DFT results

- α-SiO₂ (cristobalite) (101) functionalized with 4.9 OCH₃ groups per nm², etch step (*O)3Si(OCH3) + HCl(g) → (*O)3SiCl + CH3OH(g) (HCl replacing OCH3), 1.63 nm² cell: HSE06-D3(BJ)//r2SCAN+rVV10 (remark: not checked against measurements) energy of adsorption before reaction (negative = favourable) -0.33 eV, overall reaction energy (isolated reactants to isolated products) 0.25 eV, energy of the separated products relative to the separated reactants for the best site found 0.16 eV, ΔE (separated reactants → adsorbed products) -0.11 eV, desorption energy of the gas-phase product 0.35 eV